Crystal, Space group, Method, Remark, Energy of mixing from ScIn3AlN5 and GaIn3AlN5 in the Imm2 structure [meV/atom]
ScGaIn6Al2N10, C2, SG4, doubtful: it includes the strain energy of another functional's geometry, 2.405